Computed values

We ran DFT-PBEsol on P substituting for O (4-fold site) in monoclinic LaSbO4 [C2/c, monoclinic] (site fraction 1/16) and found that its unit cell dimension a is 7.188 Å, its b-axis length is 11.29 Å, its c-axis length is 5.236 Å, its average distance from the impurity site to the 2 nearest atoms is 2.440 Å and its volume change per atom is 4.613 %.
When Cu substituting for Mo in tetragonal MoLa2O6 [I41/acd, tetragonal] (site fraction 1/4) is calculated with DFT (r2SCAN), the unit cell dimension a is 5.817 Å, the c-axis length is 31.87 Å, the average distance from the impurity site to the 4 nearest atoms is 1.830 Å and the volume change per atom is -0.197 %.
When monoclinic PbCO2Cl [C2/m, monoclinic] is calculated with PET-MAD-S 1.6 (machine-learned potential), the V/N is 16.4 Å³ per atom.
When ScHfP2 [R-3m] is calculated with hybrid DFT (HSE06), the calculated bandgap is 0.00 eV.
We ran PET-OMat-S (machine-learned potential) on monoclinic Zr5HfB3N2 [Cm, monoclinic] and found that its bulk modulus K is 159 GPa.
When monoclinic In2Zn4Zr3(010) [C2/m, monoclinic] (8.8 Å thick film) is calculated with hybrid DFT (HSE06), the electronic DOS in a window of about ±0.2 eV centered on the Fermi energy is 0.531 states/eV per atom.
When a neutral Sc antisite on the Sb site in hexagonal Ga3Sc10Sb3 [P-62m, hexagonal] (32 atoms per supercell, pure elements as reference) is calculated with r2SCAN+SOC (remark: doubtful: it includes the strain energy of another functional's geometry), the E_form is 3.96 eV.
We ran hybrid DFT (HSE06) on As substituting for Se (site 3 of 4) in monoclinic HgCd2Se2Te [Cm, monoclinic] (site fraction 1/12) (remark: doubtful: it includes the strain energy of another functional's geometry) and found that its ΔE_sub is 2.15 eV.